First-principles data

elementary step CH₃CH₂I* → C₂H₅* + I* on EtCp-covered Mo(110) (2.3 EtCp nm⁻²), 1.75 nm² cell by rev-vdW-DF2 (remark: this method missed its lab check on clean surfaces' barriers; the barrier may be too high, as the path starts above the reactants' lowest state; the barrier may be too low, as DFT didn't follow the whole path; any barrier to entering the layer is left out) -> energy of the transition state relative to the gas-phase reactant -0.38 eV